Crystal, Symmetry, Case, Method, Remark, Mass-weighted displacement ΔQ between the charge states (-1/-2) [amu^½ Å], Largest displacement of an atom between the charge states (-1/-2) [Å]
monoclinic hafnium dioxide, P21/c, "tin–hydrogen complex (Sn_Hf–H_i), net spin 0 μB at charge -1 and 1 μB at charge -2, in a metastable form at charge -1", HISS, one charge is never the lowest (negative U); the pair isn't bound at some charges, 2.75, 0.24
3C-carborundum, -, "cobalt-for-silicon substitution, net spin 4 μB at charge -1 and 3 μB at charge -2", HSE06 hybrid DFT, the spin is unsure, 0.47, 0.04